Calculated properties

Hf2V3Co (R-3m, no. 166) was studied in SevenNet-0 (machine-learned potential), where its C44 equals 19.00 GPa, its Poisson's ratio (Voigt–Reuss–Hill average) equals 0.437, its longitudinal wave speed c_L in a polycrystal equals 4.377 km/s, its isotropic aggregate V_S equals 1.462 km/s and its Debye temperature from elastic constants equals 197.4 K.
LaYCo (Immm) (+0.8% uniaxial strain along [100]) was studied in PET-OMat-S (machine-learned potential), where its ΔE vs. the undeformed cell equals 0.355 meV/atom and its uniaxial stress (+ tensile, − compressive) equals 0.532 GPa.
ordered Ba0.5Sr0.5MoO4 (Pm, no. 6) was studied in HSE06, where its length of lattice vector a equals 4.590 Å, its lattice constant b equals 5.856 Å, its lattice parameter c equals 7.500 Å, its theoretical density equals 4.501 g cm⁻³, its average nearest-neighbor distance equals 1.879 Å and its interaxial angle β in the conventional cell equals 94.42 °.
wurtzite cadmium monosulfide (-2.25% uniaxial strain along [1-100]) was studied in OFR2, where its ΔE vs. the undeformed cell equals 2.104 meV/atom and its uniaxial stress (+ tensile, − compressive) equals -0.957 GPa.
Within MS-PBEl, Lu2InSe (R-3m, no. 166) is found to have a volume of 25 A^3/atom.
Within PBEsol, ZrCu4Ga (F-43m, no. 216) is found to have a ΔE_f of -0.2 eV atom⁻¹.
Within PBEsol, AgMg2AlTe4 (I-42m, no. 121) (at 1.5 GPa) is found to have a low-frequency dielectric constant of 9.
Within TPSS, magnesium tetraphosphide (P2_1/c, no. 14) is found to have a ΔE_f of -0.4 eV atom⁻¹.